Task: estimate the transition-state theory on optB88-vdW//r2SCAN+rVV10 (no better than guessing on published processes) result for the initial uptake of HfCl4 after the inhibitor CF3COOH (100 Pa; a full layer wherever it stays) on bare W(110) versus amorphous Si3N4 with 4.3 NH2 and 4.3 NH per nm² (precursor at 10 Pa) (remark: r2SCAN+rVV10 missed its lab check on sticking probabilities; first steps on ideal surfaces, not a film's selectivity; one patch of a glass that a learned potential made; the limits are for a further step that takes 1 s or no time; the slab has a lower form; this approach missed its lab check on selectivity; uptake on Si3N4 is rough; uptake on W(110) is rough).
Answer: lower limit of log10 of the uptake rate on W(110) over that on Si3N4 (250 °C) 4.9, lower limit of log10 of the uptake rate on W(110) over that on Si3N4 (350 °C) 2.2, upper limit of log10 of the uptake rate on W(110) over that on Si3N4 (250 °C) 8.9 and upper limit of log10 of the uptake rate on W(110) over that on Si3N4 (350 °C) 8.4